Task: estimate the HSE06 result for K2LiRuF6 in I4/mmm.
Answer: theoretical smallest direct gap 2.65 eV

Task: estimate the r2SCAN result for ZnTi4Hf in P4/mmm.
Answer: spectral position of the reflectivity minimum 420 nm and dip reflectivity R_dip 47 %

Q: What does r2SCAN+rVV10 give for SrCs4Cl6 in R-3c?
A: The size of the Cl NMR quadrupolar coupling CQ is 2.31 MHz and the maximum chlorine nuclear quadrupole resonance (NQR) frequency is 1.30 MHz.

Task: estimate the r2SCAN result for RhYSb in Pnma.
Answer: bare Drude plasma energy 3.65 eV, minimum principal-axis bare plasma energy ħω_p,min 3.07 eV, lowest plasmon frequency 16.32 eV, total solar absorptance of an opaque surface 54 %, visible transmittance T_vis at a film thickness of 10 nm 35 % and width of the hyperbolic region 0.00 eV

Q: What does r2SCAN+rVV10 give for LuTlGeS3 in P21/m?
A: The E_form is -1.20 eV per atom.

Q: What does r2SCAN give for Rh2YGeSi in I4mm?
A: The n(Y 4d) per atom summed over filled states is 2.0, the yttrium 4d band centre (filled states only, Fermi level at zero) is -2.90 eV, the n(Rh 4d) per atom summed over filled states is 8.4, the rhodium 4d band centre (filled states only, Fermi level at zero) is -3.33 eV, the n(Ge 4s) per atom summed over filled states is 1.3 and the germanium 4s band centre (filled states only, Fermi level at zero) is -9.72 eV.

Task: estimate the r2SCAN result for ordered CuSe0.5S0.5 in P-4m2.
Answer: bare Drude plasma energy 5.23 eV, minimum principal-axis bare plasma energy ħω_p,min 4.71 eV, lowest plasmon frequency 2.48 eV, width of the transparent region above the plasmon frequency 0.05 eV, plasmonic figure of merit −ε′/ε″ at 633 nm 5.2 and total solar absorptance of an opaque surface 26 %

Task: estimate the r2SCAN result for Ir2TaTi5 in P-4m2.
Answer: net magnetization 0.00 μ_B/atom